| formula | case | functional | remark | fraction of the surface covered by the molecules' van der Waals spheres | diameter of the widest opening [Å] | mean height of the molecules' top atoms above the surface [Å] |
|---|---|---|---|---|---|---|
| disordered RuO<sub>2</sub> on Ru(0001) with an OH density of 3.8 nm⁻² (ruthenium native-oxide model) | full inhibitor layer of butylphosphonic acid (bound by BuPO3H2 + OH* → PC4H10O3* + H2O), in-plane cell area 1.57 nm², areal density of 3.8 molecules/nm² | r²SCAN+rVV10 | one patch of a glass that a learned potential made; sensitive to the site; some protons have moved | 0.95 | 1.2 | 6.0 |
| OH-terminated amorphous HfO<sub>2</sub> (6.7 OH nm⁻²) | full inhibitor layer of octylphosphonic acid (bound by OctPO3H2 + OH* → PC8H17O3* + H* + H2O), in-plane cell area 1.19 nm², areal density of 5.0 molecules/nm² | r²SCAN+rVV10 | one patch of a glass that a learned potential made; sensitive to the site; some protons have moved; the first product reacted further | 1 | 0.0 | 10.9 |
| distorted cubic TaN(100), bare | inhibitor layer of bis(dimethylamino)dimethylsilane (bound by SiMe2(NMe2)2 → SiC4H12N* + C2H6N*), in-plane cell area 1.54 nm², areal density of 0.6 molecules/nm² | r²SCAN+rVV10 | its electronic state is in doubt | 0.41 | 6.9 | 4.1 |
| clean Cu(100) surface | inhibitor layer of butanethiol (bound by BuSH → C4H9S* + ½ H2), in-plane cell area 1.01 nm², areal density of 1.0 molecules/nm² | r²SCAN+rVV10 | - | 0.30 | 7.4 | 4.6 |
| OH-terminated wz-CoO(0001), 5.7 bridge-bonded OH per nm², a model for cobalt's native oxide | full inhibitor layer of trimethoxy(propyl)silane (bound by Si(nPr)(OMe)3 + H* → SiC5H13O2* + CH4O), in-plane cell area 1.40 nm², areal density of 2.8 molecules/nm² | r²SCAN+rVV10 | - | 0.98 | 0.7 | 5.7 |